DFT results

Task: estimate the harmonic transition-state theory on RPBE//rev-vdW-DF2 result for the reaction cyclo[CCCHCHCHCH]* → CCHCHCHCHC* on Rh(111) (remark: the barrier may be too low, as DFT didn't follow the whole path).
Answer: base-10 logarithm of the forward reaction rate constant in s⁻¹ at 200 °C 5.2, base-10 logarithm of the forward reaction rate constant in s⁻¹ at 300 °C 6.6, base-10 logarithm of the forward reaction rate constant in s⁻¹ at 400 °C 7.6 and log₁₀ of the backward rate constant kb (s⁻¹) at 300 °C 6.9